Calculated properties

crystal & system & method & remark & result \\
\hline
adsorbate-free buckled-dimer Si(100)-p(2×2) surface & one impact of a neutral 12 eV He atom, incident along the normal, on a line that passes 1.79 Å from Si at the top and 0.84 Å from Si 1.4 Å below the top, slab at 0 K & r2SCAN molecular dynamics & one trajectory, not a mean & final Ek(remaining atoms) at t = 110 fs 1.58 eV; increase in potential energy at the end of the 110 fs run 1.59 eV; time-integrated power lost through damping to the surrounding solid at the end of the 110 fs trajectory 0.06 eV \\
bare Cu(111) & one impact of a neutral 5 eV Cl atom, incident along the normal, aimed at a point 0.1 Å from the highest Cu atom, on a line that passes 0.10 Å from Cu at the top and 1.36 Å from Cu 2.1 Å below the top, slab at 0 K & r2SCAN molecular dynamics & the total energy wasn't well conserved; one trajectory, not a mean & final Ek(remaining atoms) at t = 319 fs 3.01 eV; increase in potential energy at the end of the 319 fs run -0.40 eV; time-integrated power lost through damping to the surrounding solid at the end of the 319 fs trajectory 2.35 eV \\
rearranged form of amorphous Si3N4 with F and NH & one impact of a neutral 25 eV Ar atom, incident along the normal, aimed at a point 0.1 Å from the highest Si atom, on a line that passes 0.69 Å from F 0.6 Å above the top and 0.10 Å from Si 0.8 Å below the top, slab at 0 K & r2SCAN molecular dynamics & one trajectory, not a mean; a learned potential made the glass & final Ek(remaining atoms) at t = 308 fs 6.27 eV; increase in potential energy at the end of the 308 fs run 9.60 eV; time-integrated power lost through damping to the surrounding solid at the end of the 308 fs trajectory 6.63 eV \\
uncovered Pt(111) substrate & one impact of a neutral 14.3 eV Xe atom, incidence angle 45° from the surface normal, impact parameters 0.44 and 1.89 Å to two top-layer Pt atoms, slab at 0 K & r2SCAN molecular dynamics & one trajectory, not a mean & final Ek(remaining atoms) at t = 312 fs 2.28 eV; increase in potential energy at the end of the 312 fs run 2.66 eV; time-integrated power lost through damping to the surrounding solid at the end of the 312 fs trajectory 3.98 eV \\
graphite(0001) slab & one impact of a neutral 30 eV Ar atom, incident along the normal, on a line that passes 0.08 Å from C at the top and 1.36 Å from C at the top, slab at 0 K & r2SCAN molecular dynamics & one trajectory, not a mean & final Ek(remaining atoms) at t = 162 fs 11.30 eV; increase in potential energy at the end of the 162 fs run 7.27 eV; time-integrated power lost through damping to the surrounding solid at the end of the 162 fs trajectory 3.97 eV \\
fluorinated (-111)-oriented surface of monoclinic-phase HfO2 with fluorine at 18.3 atoms per square nanometre & one impact of a neutral 25 eV Ar atom, incident along the normal, on a line that passes 1.14 Å from F 1.0 Å above the top and 1.30 Å from Hf 0.5 Å below the top, slab at 0 K & r2SCAN molecular dynamics & one trajectory, not a mean & final Ek(remaining atoms) at t = 248 fs 8.32 eV; increase in potential energy at the end of the 248 fs run 9.14 eV; time-integrated power lost through damping to the surrounding solid at the end of the 248 fs trajectory 4.94 eV \\
uncovered W(100) substrate & one impact of a neutral 15 eV He atom, incident along the normal, on a line that passes 1.46 Å from W at the top and 1.59 Å from W at the top, slab at 0 K & r2SCAN molecular dynamics & one trajectory, not a mean & final Ek(remaining atoms) at t = 169 fs 3.14 eV; increase in potential energy at the end of the 169 fs run 3.76 eV; time-integrated power lost through damping to the surrounding solid at the end of the 169 fs trajectory 0.57 eV \\
a-SiO2 (free OH areal density 1.4 nm⁻²) & one impact of a neutral 50 eV Ar atom, incident at 30° from the normal, on a line that passes 1.84 Å from O 1.0 Å below the top and 1.53 Å from O 2.8 Å below the top, slab at 0 K & r2SCAN molecular dynamics & the slab is thin for this impact; one trajectory, not a mean; a learned potential made the glass & final Ek(remaining atoms) at t = 195 fs 7.44 eV; increase in potential energy at the end of the 195 fs run 6.24 eV; time-integrated power lost through damping to the surrounding solid at the end of the 195 fs trajectory 26.84 eV \\
uncovered Mo(110) substrate & one impact of a neutral 15 eV Ar atom, arriving at 90° to the surface plane, directed at a point 0.1 Å from the highest molybdenum atom, line of approach 0.10 Å from top Mo and 1.47 Å from Mo 2.1 Å down from the top, target at 0 K & r2SCAN molecular dynamics & one trajectory, not a mean & final Ek(remaining atoms) at t = 310 fs 3.32 eV; increase in potential energy at the end of the 310 fs run 5.26 eV; time-integrated power lost through damping to the surrounding solid at the end of the 310 fs trajectory 2.27 eV \\